Simulation summary

formula & space group & system & method & computed smallest direct gap [eV] \\
\hline
Cd$_{2}$MgTe$_{4}$Zn & Cm & +4.5% shear strain between [100] and [010] & HSE06@PBE & 1.783 \\
HfTi3O8 & Pm & -1% biaxial strain in the (001) plane & HSEsol & 4.850 \\